In2AlGaP4 (Cm) / GFN1-xTB (tight binding) / V/N: 24 A^3/atom
MoRe3S5Se3 (#6) / PBE+D3(BJ) / V/N: 18 A^3/atom
SrBa3O2I4 (#8) / MACE-MPA-0 (machine-learned potential) / V/N: 36 A^3/atom
spinel In2MgO4 (#227) / PBEsol+D3(BJ) / V/N: 13 A^3/atom